Calculated properties

When ScInAu2O6 (P2/m) is calculated with hybrid DFT (HSE06), the theoretical band gap is 2.05 eV.

When AgPtCuAl (Pmmm) is calculated with r²SCAN+SOC, the density of states within about 0.4 eV of the Fermi level is 0.339 states/eV per atom.

When silver indium selenide (No. 160) is calculated with DFT (r2SCAN), the formation energy is -0.45 eV/atom. As measured, AgInSe2 (I-42d) has a formation enthalpy of -241.8 kJ/mol.

We ran HISS on L21 ZrRu2Sn ((001) plane strained biaxially by +0.5%) (remark: doubtful) and found that its theoretical band gap is 0.76 eV.

When Pb2CdSe2Te (P3m1) is calculated with MACE-MPA-0 (machine-learned potential), the volume is 29.6 Å³/atom.

When HfTaIn4 (No. 123) (under biaxial strain of +2% in the (001) plane, other dimensions fixed) is calculated with DFT-PBEsol, the theoretical band gap is 0.00 eV.

We ran DFT (r2SCAN) on Sc4Co (No. 87) ((100) plane strained biaxially by +0.5%) and found that its lowest optical phonon at the zone centre (negative if imaginary) is 91.53 cm⁻¹.

When potassium tetrachloroplatinate (No. 123) is calculated with DFT (r2SCAN), the theoretical smallest direct gap is 2.131 eV.

When Sr4SSe3 (Cmmm) is calculated with DFT (r2SCAN), the static dielectric constant is 10.6.

We ran rVV10 on Mg2LaPtGa (I4mm) and found that its formation energy is -0.67 eV/atom.

When GaAl4N2P3 (No. 119) (under biaxial strain of +1.6% in the (001) plane, other dimensions fixed) is calculated with hybrid DFT (HSE06), the theoretical band gap is 0.69 eV.

We ran DFT (LDA) on beta-NiMn (remark: without LO-TO splitting) and found that its highest zone-center phonon is 266 cm-1.